compound; theory; remark; result
splitting of chemisorbed PF₂ into adsorbed PF and a fluorine adatom on Si-terminated Mo₃Si(110); harmonic transition-state theory on optB88-vdW//rev-vdW-DF2; the same calculation in rev-vdW-DF2 missed its lab check on barriers; "200 °C forward rate constant, log10(k/s⁻¹) 9.3; 300 °C forward rate constant, log10(k/s⁻¹) 9.9; 400 °C forward rate constant, log10(k/s⁻¹) 10.3; log10(k_rev/s⁻¹) at 300 °C, per site at unit coverages 3.1"
W(110) with a 1 ML pseudomorphic Au cap; GGA-PBEsol; the added element's arrangement is assumed; vacuum work function 5.0 eV